RuCoSi<sub>2</sub> in P2<sub>1</sub>, (001) facet, 9.1 Å film
functional: MACE-MPA-0 (machine-learned potential)
surface energy γ: 1.96 J/m²

RuFe in Pm-3m, (110) facet, 10.5 Å film
functional: GGA-PBE
surface energy γ: 2.32 J/m²